Boltzmann transport at a constant relaxation time (r2SCAN's bands fitted to HSE06's, with spin-orbit coupling) run on Cu₂CdSiS₄ (Pmc2₁, #26) finished: n-type PF_best/PF_worst at 600 K and the optimal doping for the best axis = 1.6, best-to-worst-axis S²σ ratio at 600 K, at the hole concentration that maximizes the best-axis S²σ = 8.0, Nv*K* (p = 10²¹ cm⁻³, T = 600 K) = 1.3
r2SCAN run on cubic cesium cadmium tribromide, temperature: 600, doping: 21 finished: n-type PF_best/PF_worst at 600 K and the optimal doping for the best axis = 1.0, Nv*K* (p = 10²¹ cm⁻³, T = 600 K) = 3.6, best-to-worst-axis S²σ ratio at 600 K, at the hole concentration that maximizes the best-axis S²σ = 1.0
Boltzmann transport at a constant relaxation time (r2SCAN's bands fitted to HSE06's, with spin-orbit coupling) run on SrCdO₂ (Pmmn, #59) finished: n-type PF_best/PF_worst at 600 K and the optimal doping for the best axis = 1.4, best-to-worst-axis S²σ ratio at 600 K, at the hole concentration that maximizes the best-axis S²σ = 1.9, Nv*K* (p = 10²¹ cm⁻³, T = 600 K) = 15.1